Simulation summary

When Fe2Rh3Al in P-3m1 is calculated with DFT (r2SCAN), the G-modulus is 87 GPa and the modulus of elasticity in tension is 230 GPa.
When Ta4Nb12C15 in P3m1 is calculated with DFT (r2SCAN), the G-modulus is 185 GPa and the modulus of elasticity in tension is 460 GPa.
We ran r²SCAN+U on Co16SbO3(TeO3)7F16 in Pm and found that its G-modulus is 43 GPa and its modulus of elasticity in tension is 110 GPa.
When NaLi5Co8Al10 in P4mm is calculated with DFT-PBEsol, the G-modulus is 29 GPa and the modulus of elasticity in tension is 68 GPa.
We ran DFT (r2SCAN) on Li4Ba6Mg2NF17 in P4/mmm and found that its G-modulus is 49 GPa and its modulus of elasticity in tension is 122 GPa.
When RaTiO3 in P63/mmc is calculated with r²SCAN+rVV10, the G-modulus is 85 GPa and the modulus of elasticity in tension is 216 GPa.
When MoP2 in Cmc21 is calculated with DFT (r2SCAN), the G-modulus is 135 GPa and the modulus of elasticity in tension is 325 GPa.
We ran DFT (r2SCAN) on Ba8Bi3AsSe2 in P1 and found that its G-modulus is 16 GPa and its modulus of elasticity in tension is 40 GPa.
We ran DFT (r2SCAN) on PbRh3O6 in Cmcm and found that its G-modulus is 42 GPa and its modulus of elasticity in tension is 111 GPa.
We ran DFT (r2SCAN) on Na3CdSbO5 in P-1 and found that its G-modulus is 52 GPa and its modulus of elasticity in tension is 130 GPa.
We ran r²SCAN+rVV10 on Ni2Co2Se5 in P63/mmc and found that its G-modulus is 40 GPa and its modulus of elasticity in tension is 102 GPa.
When BaLa2ZnTeSe4 in I4/mcm is calculated with r²SCAN+rVV10, the G-modulus is 26 GPa and the modulus of elasticity in tension is 67 GPa.
When SrCa2Al2N4 in Cc is calculated with DFT (r2SCAN), the G-modulus is 67 GPa and the modulus of elasticity in tension is 168 GPa.
We ran r²SCAN+rVV10 on Cd31RhTe24Se8 in Cmm2 and found that its G-modulus is 14 GPa and its modulus of elasticity in tension is 38 GPa.
We ran r²SCAN+rVV10 on Zn4B6O13 in I-43m and found that its G-modulus is 94 GPa and its modulus of elasticity in tension is 244 GPa.
We ran r²SCAN+rVV10 on Sn(BF4)F in P21 and found that its G-modulus is 11 GPa and its modulus of elasticity in tension is 28 GPa.